Simulation summary

| crystal | space group | functional | result |
|---|---|---|---|
| RhThSi3(110) slab | I4mm, No. 107 | r2SCAN | E_vac − E_F 4.0 eV |
| BaSrDySbO6 | F-43m | r2SCAN with the gap of HSE06, with independent particles | imaginary refractive index k of the film at 193 nm 0.09; film refractive index at 193 nm 2.48 |
| Ca3Pd4Ge4 | Immm | r2SCAN | clean-limit λ_L (r2SCAN, SOC-corrected where applicable) 55 nm; intrinsic coherence length ξ_0 (r²SCAN, SOC-corrected where applicable) 1250 nm; r2SCAN λ⟨ω²⟩ with spin-orbit correction where applied 92 meV²; ω_log 10.9 meV |
| indium tellurate | P321, No. 150 | r2SCAN | maximum directional lattice thermal conductivity at 300 K from the Boltzmann transport equation with r2SCAN 8.53 W/(m K) |